First-principles data

Rh1 Si2 Sr1 in No. 11
functional: r²SCAN
lowest energy change on exchanging the positions of two dissimilar atoms: 1.57 eV

Pt1 Sc4 Te1 in No. 11, elements: metals
functional: r²SCAN
lowest energy change on exchanging the positions of two dissimilar atoms: 0.80 eV

Ge2 Mn13 in No. 12, elements: metals
functional: r²SCAN
lowest energy change on exchanging the positions of two dissimilar atoms: 0.23 eV

Ag1 N2 Ti4 in No. 63, elements: metals
functional: r²SCAN
lowest energy change on exchanging the positions of two dissimilar atoms: 3.41 eV

Ga4 Y3 in No. 71, elements: metals
functional: r²SCAN
lowest energy change on exchanging the positions of two dissimilar atoms: 3.02 eV

Ag1 Al1 Ge1 Se4 in No. 82
functional: r2SCAN+rVV10
lowest energy change on exchanging the positions of two dissimilar atoms: 0.30 eV

Y2PdGe in P21/m
functional: r²SCAN
lowest energy change on exchanging the positions of two dissimilar atoms: 0.68 eV

Ge1 Ir2 Ni8 in No. 12
functional: r²SCAN
lowest energy change on exchanging the positions of two dissimilar atoms: 0.09 eV

In1 Li1 S2 in No. 33
functional: r²SCAN
lowest energy change on exchanging the positions of two dissimilar atoms: 1.22 eV

Ta2MnFe3 in P63/mmc
functional: r²SCAN
lowest energy change on exchanging the positions of two dissimilar atoms: 0.08 eV

Ca3LaP3 in P213
functional: r²SCAN
lowest energy change on exchanging the positions of two dissimilar atoms: 0.07 eV

kagome Fe3Sn2 in No. 166
functional: r²SCAN
lowest energy change on exchanging the positions of two dissimilar atoms: 2.15 eV